First-principles data

When the gas-phase ligand exchange MoCp2Cl2 + Al(CH3)3 → Mo(CH3)Cp2Cl + Al(CH3)2Cl is calculated with PW6B95-D3(BJ)//ωB97X-D3(BJ) (remark: not checked against measurements; spin-contaminated; a far lower saddle may exist), the activation enthalpy at 298 K (from separated reactants, singlet path) is 25.8 kJ/mol.
We ran r²SCAN on the hydrogen-germanium pair (Hᵢ–Ge_Y) in cubic yttrium oxide (charge 0, C1 symmetry, local vibrational mode: the 2nd highest of 3, a bend or wag of H across its bond to O) and found that its share of the mode's kinetic energy (on the defect's H) is 0.96, its share of the mode's kinetic energy (on an O 1.00 Å from the defect's H) is 0.03 and its angle of the motion from a ⟨110⟩ direction (for the defect's H) is 16 degrees.
We ran LAK on r2SCAN geometries on an In atom (with a share of the trapped electrons; neighbours O at 2.19, 2.20, 2.21, 2.26 and 2.28 Å; nearest metal Zn at 2.82 Å; 6.67 Å from the defect) at interstitial H (charge -1; as a hydroxyl; nearest metals Zn at 2.7 Å, In at 2.7 Å, Zn at 2.8 Å, Zn at 3.1 Å and Zn at 3.1 Å) in amorphous InZnO_x (In/Zn = 1/2) (remark: such values missed their lab check, which had only other elements; a learned potential made the glass; it may ionize in a larger cell; metals trap two of the electrons, and in HSE06 such forms are almost never as stable as charge +1; includes a lasting rearrangement of the glass) and found that its quadrupole coupling C_Q of ¹¹⁵In is -137 MHz and its field-gradient asymmetry η is 0.52.
When the silicon-hafnium pair (Si_N–Hf_Si) in β-silicon nitride (most favourable atomic arrangement for each defect charge) is calculated with DD-r2SCAN (remark: the pair may not be bound; not checked against measurements), the transition level above valence band (-1/-2) is 5.24 eV, the pressure coefficient of the transition level's height above the valence band (-1/-2) is 2 meV/GPa and the pressure coefficient of the transition level's depth below the conduction band (-1/-2) is 12 meV/GPa.
We ran ωB97X-D3(BJ) on the gas-phase silylation MoO2(acac)2 + SiH2Cl2 → MoO2(SiHCl2)(acac) + Hacac (Hacac: acetylacetone (enol), acac: acetylacetonate) (remark: a species has a lower, rearranged form) and found that its Mo-Si distance (new bond in the first product) is 2.53 Å, its Mo-Si Mayer bond order (new bond in the first product) is 0.89 and its Hirshfeld charge on the Mo in the first product is 0.81 e.
We ran HSE06 on r2SCAN geometries on an H atom (neighbours Zn at 1.67 Å (which has 3 O), In at 1.93 Å (5 O); nearest O at 2.71 and 2.79 Å) at an O vacancy holding two H (charge 0; as two H on metals; the missing O was bonded to 3 In; nearest metals In at 1.9 Å, In at 2.3 Å, In at 2.4 Å, Zn at 3.2 Å and Zn at 3.3 Å) in amorphous In-Zn oxide (In:Zn = 1:1) (remark: such values missed their lab check, which had only other elements; a learned potential made the glass; includes a lasting rearrangement of the glass) and found that its quadrupole coupling C_Q of ²H is 0.065 MHz and its field-gradient asymmetry η is 0.29.
When the etch step *Ga + *OH + HCl(g) → *Ga-Cl + H2O(g) (HCl turning OH into H2O; once the site has reacted with 1 HCl) on bare β-Ga2O3(010) (1.37 nm² cell) is calculated with rev-vdW-DF2//r2SCAN+rVV10 (remark: not checked against measurements; a barrierless path may exist; a higher saddle may lie on the way; includes a rearrangement after desorption; the surface is metastable, as it has a lower form), the overall barrier (largest rise from any state to a later one, desorption included) is 1.24 eV.
When InAlP2 (P-4m2) with Zn on 12.5% of the Al sites (1.4×10²¹ cm⁻³) (ordered alloy, periodic array of neutral dopants, at the undoped r2SCAN lattice, no spin-orbit coupling) is calculated with TASK on r2SCAN geometries (remark: not checked against measurements; the band edge that is followed isn't the host's outermost in this method), the calculated band gap of the undoped host is 2.575 eV.